Calculated properties

tetragonal SnPbSr3Ba3O2 [P-4m2] by PBE+D3 → Sr6PbSnO2–Ba6PbSnO2 mixing energy (P4/mmm endmembers as reference) 21.49 meV/atom